Compound, Space group, System, Theory, Energy of formation [eV per atom]
SnSe0.625Te0.375, Pnma, random alloy, r2SCAN+rVV10, -0.4
CaSn0.625V0.375O3, Pnma, random mixed crystal, r2SCAN+U, -2.7
Y(SH)2Cl, P21/m, -, r2SCAN+rVV10, -1.4
Ce0.125Zr0.875O2, P21/c, random mixed crystal, r2SCAN, -3.7